1. TiN(111), with a full layer of NH in the places of the next N versus methylated amorphous SiO2 (a model of SiOCH), with 2.8 Si-CH3 and 1.4 OH per nm², initial uptake of bis(ethylcyclopentadienyl)ruthenium after the inhibitor (dimethylamino)trimethylsilane (100 Pa; a layer with a one-molecule gap in each cell wherever it stays, which leaves SiOCH with none), precursor at 10 Pa: transition-state theory on optB88-vdW//r²SCAN+rVV10 (no better than guessing on published processes) (remark: r2SCAN+rVV10 missed its lab check on sticking probabilities; first steps on ideal surfaces, not a film's selectivity; one patch of a glass that a learned potential made; the slab may have a lower form; this approach missed its lab check on selectivity; uptake on NH-covered TiN may be too low; uptake on SiOCH may be too high) log10 of the uptake rate on NH-covered TiN over that on SiOCH (250 °C) -6.6, log10 of the uptake rate on NH-covered TiN over that on SiOCH (350 °C) -6.2